Simulation summary

We ran PET-MAD-S 1.6 (machine-learned potential) on Sr₃AsBi in Pmmn, #59 and found that its bulk modulus is 32 GPa.

We ran SevenNet-l3i5 (machine-learned potential) on CdHg3Zn2S6 in P3m1 and found that its bulk modulus is 55 GPa.

We ran PBEsol on Sn₂AgPdLa in P4/nmm, #129 and found that its bulk modulus is 92 GPa.

We ran PET-OMAD-S (machine-learned potential) on HfScZr6Sb4P4 in Cm and found that its bulk modulus is 113 GPa.

We ran PET-OMat-S (machine-learned potential) on CuNi₂Ru₃ in C2, #5 and found that its bulk modulus is 222 GPa.

We ran SevenNet-0 (machine-learned potential) on Na₈Rb₂Cs₂AsP₃ in Fmm2, #42 (remark: doubtful: it relaxed to a cell whose proportions differ from the given one's by over 8%) and found that its bulk modulus is 15 GPa.

When Ta2NiPd3Au2 in C222 is calculated with r²SCAN, the bulk modulus is 222 GPa.

We ran PBEsol on BiSnCuCo in P3m1, #156 and found that its bulk modulus is 103 GPa.